Computed values

With r²SCAN+rVV10, we obtain for trigonal Be<sub>4</sub>As<sub>2</sub>S (space group P3m1, trigonal) a formation energy of -0.42 eV atom⁻¹.
With r²SCAN+rVV10, we obtain for rhombohedral AlBiO<sub>3</sub> (space group R3c, rhombohedral) a formation energy of -2.35 eV atom⁻¹.
Calculations on monoclinic Sb<sub>3</sub>S<sub>4</sub> (space group P2<sub>1</sub>/c, monoclinic) with r²SCAN+rVV10 yield a formation energy of -0.30 eV atom⁻¹.
With r2SCAN, we obtain for V3W5Cu2 (space group P-1) a formation energy of -0.05 eV atom⁻¹.
Calculations on trigonal RuPoBr<sub>6</sub> (space group P-31c, trigonal) with r²SCAN+rVV10 yield a formation energy of -0.41 eV atom⁻¹.
With r2SCAN, we obtain for monoclinic Au<sub>3</sub>Ag<sub>4</sub>Ca<sub>3</sub> (space group P2<sub>1</sub>/m, monoclinic) a formation energy of -0.51 eV atom⁻¹.
Calculations on orthorhombic WIrO<sub>5</sub> (space group Pnna, orthorhombic) with r²SCAN+rVV10 yield a formation energy of -1.59 eV atom⁻¹.
With r²SCAN+rVV10, we obtain for trigonal MoV<sub>2</sub>S<sub>6</sub> (space group P3m1, trigonal) a formation energy of -1.03 eV atom⁻¹.
Calculations on trigonal GaMoB (space group P-3m1, trigonal) with r2SCAN yield a formation energy of -0.28 eV atom⁻¹.
Calculations on hexagonal CrCaC (space group P6<sub>3</sub>/mmc, hexagonal) with r2SCAN yield a formation energy of 0.22 eV atom⁻¹.
With r²SCAN+rVV10, we obtain for Cu5GaO3S (space group Pc) a formation energy of -0.79 eV atom⁻¹.
Calculations on Ga6B (space group C2/m) with r2SCAN yield a formation energy of 0.08 eV atom⁻¹.
Calculations on tetragonal magnesium oxide (space group P4/mmm, tetragonal) (spin-unpolarized) with r²SCAN+rVV10 yield a formation energy of -2.49 eV atom⁻¹. Experiment gives MgO (NaCl type, Fm-3m) a formation enthalpy of -601.7 kJ/mol (298 K).
With r2SCAN, we obtain for triclinic PbNaCs<sub>4</sub>NS<sub>3</sub> (space group P1, triclinic) a formation energy of -0.98 eV atom⁻¹.
Calculations on triclinic WHgI<sub>6</sub> (space group P-1, triclinic) with r²SCAN+rVV10 yield a formation energy of -0.14 eV atom⁻¹.
Calculations on monoclinic RuNi<sub>3</sub>Sb<sub>3</sub> (space group C2/m, monoclinic) (spin-unpolarized) with r²SCAN+rVV10 yield a formation energy of -0.15 eV atom⁻¹.